NiSnBr₆ [P3̄1c, trigonal] | HSE06 | calculated least direct gap: 2.99 eV | calculated band gap with spin-orbit coupling: 2.87 eV
SrAgFe2Cl8 [C2/m] | HSE06 | calculated least direct gap: 1.42 eV
Ga3VO7 [R3m] | HSE06 | calculated least direct gap: 5.01 eV | calculated band gap with spin-orbit coupling: 4.99 eV
Rb7BiO2 [Cmmm] | HSE06 | calculated least direct gap: 0.20 eV | calculated band gap with spin-orbit coupling: 0.00 eV
La2AgSbS5 [Cmc21] | HSE06 | calculated least direct gap: 1.03 eV | calculated band gap with spin-orbit coupling: 0.81 eV | calculated least direct gap with spin-orbit coupling: 1.01 eV
KCoMoCl6 [C2] | HSE06 | calculated least direct gap: 3.32 eV
Pb₂CdO₂BrCl [Cm, monoclinic] | HSE06 | calculated least direct gap: 3.39 eV | calculated band gap with spin-orbit coupling: 3.04 eV | calculated least direct gap with spin-orbit coupling: 3.20 eV
YZnF₅ [C2/c, monoclinic] | GW (G0W0 from r2SCAN) | calculated least direct gap: 9.77 eV | quasiparticle weight at valence top: 0.81 | quasiparticle weight at conduction bottom: 0.88 | calculated band gap with spin-orbit coupling: 9.76 eV | calculated least direct gap with spin-orbit coupling: 9.76 eV